| Compound | Symmetry | Case | Functional | Result |
|---|---|---|---|---|
| CuRhTi(110) surface | I4mm | 11.1 Å slab | r2SCAN | density of states within about 0.2 eV of the Fermi level 0.689 states/eV per atom |
| TaRh3 | P63/mmc | (0001) surface, 6.6 Å film | optB88-vdW | density of states within about 0.2 eV of the Fermi level 1.069 states/eV per atom |
| AgS2(001) surface | Pa-3 | 9.2 Å slab | BEEF-vdW | density of states within about 0.2 eV of the Fermi level 0.601 states/eV per atom |
| Al3Zn(110) surface | P4/mmm | 6.0 Å slab | PBEsol | density of states within about 0.2 eV of the Fermi level 0.509 states/eV per atom |
| BaGe2Mg2 | - | thin (100)-oriented layer, ≈9-Å-thick layer | PBEsol | density of states within about 0.2 eV of the Fermi level 0.311 states/eV per atom |
| HfRhScZn(110) surface | P4mm | 6.9 Å slab | r2SCAN | density of states within about 0.2 eV of the Fermi level 0.812 states/eV per atom |
| Ta5W3(110) surface | P4/mmm | 11.4 Å slab | r2SCAN+SOC | density of states within about 0.2 eV of the Fermi level 0.841 states/eV per atom |
| L10 AuCu(101) surface | - | 11.1 Å slab | r2SCAN | density of states within about 0.2 eV of the Fermi level 0.312 states/eV per atom |
| C5Ta4W(001) surface | I4/mmm | 11.0 Å slab | PBEsol | density of states within about 0.2 eV of the Fermi level 0.352 states/eV per atom |
| Ni2PtSn4 | R-3m | - | r2SCAN+rVV10 | density of states within about 0.2 eV of the Fermi level 0.320 states/eV per atom |
| Ti2Co3Al2 | R3m | - | r2SCAN | density of states within about 0.2 eV of the Fermi level 0.744 states/eV per atom; largest spin moment on one atom 1.522 μB |
| Al4Cu2Ni3Pt(11-20) surface | P3m1 | 4.0 Å slab | PBEsol | density of states within about 0.2 eV of the Fermi level 0.593 states/eV per atom |
| MnFeAl2 | - | (110) film, about 8 Å thick, with Co for the outermost Fe | HSE06 | density of states within about 0.2 eV of the Fermi level 0.335 states/eV per atom; spin polarisation near the Fermi level -7.53 %; largest spin moment on one atom 3.876 μB |
| L12-ordered CoPt3(111) surface | - | 6.6 Å slab | SCAN+rVV10 | density of states within about 0.2 eV of the Fermi level 0.878 states/eV per atom; spin polarisation near the Fermi level -31.97 %; largest spin moment on one atom 2.292 μB |
| CrMoW(100) surface | P4/nmm | 6.1 Å slab | mBEEF | density of states within about 0.2 eV of the Fermi level 1.071 states/eV per atom |
| Mn4Nb5Ru(110) surface | P4/mmm | 6.5 Å slab | HSE06 | density of states within about 0.2 eV of the Fermi level 0.494 states/eV per atom; spin polarisation near the Fermi level -16.24 %; largest spin moment on one atom 3.500 μB |